compound, space group, case, method, remark, result
Hf2Co2Cu, No. 127, -, PBEsol+SOC, -, density of electronic states g(E) within roughly 0.2 eV on either side of the Fermi level 0.926 states/eV per atom
Mg5Hg3, No. 65, -, DFT-PBEsol, -, density of electronic states g(E) within roughly 0.2 eV on either side of the Fermi level 0.331 states/eV per atom
GeBi2Se4, No. 166, -, DFT (LDA), -, density of electronic states g(E) within roughly 0.2 eV on either side of the Fermi level 0.431 states/eV per atom
Ag2Cu5, No. 139, -, optB88-vdW, -, density of electronic states g(E) within roughly 0.2 eV on either side of the Fermi level 0.287 states/eV per atom
ScMn2Zn4, I4/mmm, -, HISS, not the ground state, density of electronic states g(E) within roughly 0.2 eV on either side of the Fermi level 0.377 states/eV per atom; spin polarization around the Fermi energy -32.30 %; maximum atom-resolved spin moment 4.330 μB
Ca3Ga4Si2, No. 12, +1% [100] uniaxial strain, DFT-PBEsol, -, density of electronic states g(E) within roughly 0.2 eV on either side of the Fermi level 0.302 states/eV per atom; E_strained − E_unstrained 0.441 meV atom⁻¹; axial stress under uniaxial loading (tensile positive) 0.811 GPa
BaSbAs, No. 11, -, TPSS, doubtful, density of electronic states g(E) within roughly 0.2 eV on either side of the Fermi level 0.318 states/eV per atom
Pt2Se3, No. 166, "biaxial ε_∥ = -2%, (0001) plane", BEEF-vdW, -, density of electronic states g(E) within roughly 0.2 eV on either side of the Fermi level 0.246 states/eV per atom; E_strained − E_unstrained 8.547 meV atom⁻¹; average in-plane stress (σ_xx + σ_yy)/2 (tensile > 0) -3.021 GPa
La3HfN2, No. 139, -, revTPSS, -, density of electronic states g(E) within roughly 0.2 eV on either side of the Fermi level 0.894 states/eV per atom
FeCo4Pd2Pt3, No. 25, at p = 10 GPa, DFT-PBEsol, -, density of electronic states g(E) within roughly 0.2 eV on either side of the Fermi level 1.036 states/eV per atom; spin polarization around the Fermi energy -63.72 %; maximum atom-resolved spin moment 2.846 μB
Y3Rh2AuIn3, P-62m, -, v2-sregTM, -, density of electronic states g(E) within roughly 0.2 eV on either side of the Fermi level 0.635 states/eV per atom
Ni6CoAl, No. 123, -, mBEEF, -, density of electronic states g(E) within roughly 0.2 eV on either side of the Fermi level 0.872 states/eV per atom; spin polarization around the Fermi energy -72.71 %; maximum atom-resolved spin moment 1.978 μB
HfCoNiSi3, No. 160, "(0001)-plane biaxial strain: +1.5%, cell clamped out of plane", DFT (LDA), -, density of electronic states g(E) within roughly 0.2 eV on either side of the Fermi level 0.366 states/eV per atom
HfZrZn2Ga4, No. 139, "(110)-plane biaxial strain: +1%, cell clamped out of plane", rMS-RPBEl, -, density of electronic states g(E) within roughly 0.2 eV on either side of the Fermi level 0.273 states/eV per atom
TiNbInC, No. 164, cell parameters taken from HfNbInC, DFT-PBEsol, -, density of electronic states g(E) within roughly 0.2 eV on either side of the Fermi level 0.359 states/eV per atom; modulus of rigidity (Hill average) 86.09 GPa; isotropic Young's modulus in the Voigt–Reuss–Hill (VRH) scheme 202.2 GPa; single-crystal elastic constant C11 237.3 GPa; single-crystal elastic constant C12 43.73 GPa; single-crystal elastic constant C13 44.63 GPa
YAgSi, No. 194, -, DFT (LDA), -, density of electronic states g(E) within roughly 0.2 eV on either side of the Fermi level 0.388 states/eV per atom
Zr2Co4MgZn, No. 38, -, DFT-r2SCAN, -, density of electronic states g(E) within roughly 0.2 eV on either side of the Fermi level 0.410 states/eV per atom
Ti5Cu3Pt2, P3m1, -, DFT (LDA), -, density of electronic states g(E) within roughly 0.2 eV on either side of the Fermi level 0.894 states/eV per atom
Ca5Ga4Sn, P4/mmm, -, r2SCAN+rVV10, -, density of electronic states g(E) within roughly 0.2 eV on either side of the Fermi level 0.377 states/eV per atom
TiPt2S3Se3, No. 156, -, r2SCAN+D3(BJ), -, density of electronic states g(E) within roughly 0.2 eV on either side of the Fermi level 0.098 states/eV per atom; modulus of rigidity (Hill average) 30.27 GPa; isotropic Young's modulus in the Voigt–Reuss–Hill (VRH) scheme 74.12 GPa; single-crystal elastic constant C11 165.7 GPa; single-crystal elastic constant C12 46.81 GPa; single-crystal elastic constant C13 22.06 GPa
CuPt-ordered In2AsSb, -, at p = 2 GPa, DFT (LDA), -, density of electronic states g(E) within roughly 0.2 eV on either side of the Fermi level 0.041 states/eV per atom
AlScPt2Ga2, No. 164, cell parameters taken from MgScPt2Ga2, DFT (LDA), -, density of electronic states g(E) within roughly 0.2 eV on either side of the Fermi level 0.427 states/eV per atom
Pd4Ag5, No. 12, -, MS-PBEl, -, density of electronic states g(E) within roughly 0.2 eV on either side of the Fermi level 0.370 states/eV per atom
MgIrSn2, No. 63, -3% [001] uniaxial strain, DFT-r2SCAN, -, density of electronic states g(E) within roughly 0.2 eV on either side of the Fermi level 0.273 states/eV per atom; E_strained − E_unstrained 7.416 meV atom⁻¹; axial stress under uniaxial loading (tensile positive) -3.847 GPa